With DFT (LDA), we obtain for B$_{2}$CdCo in #38 a calculated bandgap energy of 0.0 eV.

With DFT (PBEsol), we obtain for In2TeS in Fmmm (at 4 GPa) a longest Te–X distance (X = first-shell neighbor) of 2.797 Å and a relative change in volume ΔV/V$_{0}$ of -12.08 %.

Calculations on NbO$_{4}$Ti in #123 (-0.8% uniaxial strain along [001]) with MACE-MPA-0 (machine-learned potential) yield a ΔE vs. the undeformed cell of 0.941 meV per atom and a uniaxial stress (+ tensile, − compressive) of -3.682 GPa.

With DFT (PBEsol), we obtain for silver phosphide in #194 a density of states within about 0.2 eV of the Fermi energy of 0.190 states/eV per atom.

With PBE+D3(BJ), we obtain for Ga4TeSe2S in R3m (-1.5% uniaxial strain along [11-20]) (remark: doubtful: the gap is so narrow that the bands may be inverted) a hole effective mass m$_{h}$* harmonically averaged over directions of 0.248 m₀.

With DFT (LDA), we obtain for Co$_{4}$CuNi$_{3}$ in #47 a longest Cu–X distance (X = first-shell neighbor) of 2.456 Å.

Calculations on a sheet of Sn3V2O8 (+3.6% biaxial strain in its plane) with DFT (PBEsol) yield a hole effective mass m$_{h}$* harmonically averaged over directions of 1.401 m₀.

With PET-MAD-S 1.6 (machine-learned potential), we obtain for C$_{5}$Hf$_{2}$Mo$_{2}$Nb$_{2}$ in #8 (-1.6% biaxial strain in the (001) plane) an atomic volume of 12 Å³/atom.